DFT (r2SCAN) gives an In atom (bonded to 5 O at 2.05 to 2.50 Å) in a-In-Zn-O (cation ratio In:Zn = 5:1) (defect-free quenched configuration #7) (remark: such values missed their lab check, which had only other elements; a learned potential made the glass) a ¹¹⁵In nuclear quadrupole coupling constant (C_Q) of 194 MHz and an EFG tensor asymmetry of 0.71.